Computed values

anatase hafnium(IV) oxide, at p = 6 GPa by PET-OMAD-S (machine-learned potential) -> lowest ω_opt(Γ) (< 0 if imaginary) 111.2 1/cm
low-temperature orthorhombic sodium cyanide (#59) by DFT (PBEsol) -> lowest ω_opt(Γ) (< 0 if imaginary) 69.60 1/cm
Na₂ScGaS₄ (#82) by PET-OMAD-S (machine-learned potential) -> lowest ω_opt(Γ) (< 0 if imaginary) 90.29 1/cm
L12 Pt₃Pb (#221) by EAM (force field) -> lowest ω_opt(Γ) (< 0 if imaginary) 32.73 1/cm